Mg₆ZnAlSbTe₇ (Pma2, No. 28) by r2SCAN+rVV10 → bulk modulus 42 GPa
RbHfTi₂N₄ (P2₁/m, No. 11) by DFT (r2SCAN) → bulk modulus 166 GPa
NiPt2AgAu (Cmmm) by r2SCAN+rVV10 → bulk modulus 197 GPa
Bi₂PtO₄ (Cmce, No. 64) by r2SCAN+D4 → bulk modulus 45 GPa
Ca₂MnZr₃O₉ (P-3, No. 147) by DFT (r2SCAN) → bulk modulus 143 GPa
Ni₆IrZn₃Al₂ (P1, No. 1) by DFT (r2SCAN) → bulk modulus 190 GPa
CsSrRu₄As₄ (P4/mmm, No. 123) by DFT (r2SCAN) → bulk modulus 61 GPa
NaSc(CO₃)₂ (R-3, No. 148) by DFT (r2SCAN) → bulk modulus 61 GPa
TlLuZnS3 (Cmcm) by DFT (r2SCAN) → bulk modulus 35 GPa
ZrTe₅ (Cmcm, No. 63) by r2SCAN+D4 → bulk modulus 23 GPa
Tl₂HfO₃ (P2₁, No. 4) by r2SCAN+rVV10 → bulk modulus 32 GPa
Fr₂O (R-3m, No. 166) by r2SCAN+rVV10 → bulk modulus 15 GPa
TaW₂MoTcO₁₅ (P-1, No. 2) by DFT (r2SCAN) → bulk modulus 24 GPa
Sc2HfC2I (P63/mmc) by DFT (r2SCAN) → bulk modulus 114 GPa
Ca₂Pt₄Ge₃ (Cmce, No. 64) by DFT (r2SCAN) → bulk modulus 129 GPa
Hf₅SnN₈ (C2/m, No. 12) by DFT (r2SCAN) → bulk modulus 201 GPa